Calculated properties

NaCaSb (Pnma) / r²SCAN / formation energy from the elements: -1.0 eV atom⁻¹
monoclinic Na$_2$PbO$_3$ (C2/m) / PBE / formation energy from the elements: -1.3 eV atom⁻¹ [lab value: Na2PbO3 (phase not stated): formation enthalpy = -205 kcal/mol (298 K)]
rhombohedral KAlSiO$_4$ (R$\bar{3}$m) / r2SCAN+rVV10 / formation energy from the elements: -3.0 eV atom⁻¹ [lab value: KAlSiO4 (kaliophilite): formation enthalpy = -3.1408 eV/atom (298 K)]
orthorhombic GdGa (Cmcm) / r²SCAN / formation energy from the elements: -0.7 eV atom⁻¹